Calculated properties

Compound, System, Method, Remark, O–O bond length [angstrom], Highest harmonic wavenumber of the defect with the host atoms frozen [cm^-1], ⟨q_Bader⟩ of those O atoms [e]
a-In-Ga-Zn-O (In:Ga:Zn = 1:2:1) containing an O_i defect, "charge 0, as a peroxide ion, with O bonded to In at 2.11 Å, In at 2.21 Å, and O bonded to Zn at 2.03 Å, Zn at 2.21 Å, In at 2.25 Å", DFT (r2SCAN), a learned potential made the glass, 1.464, 912, -0.69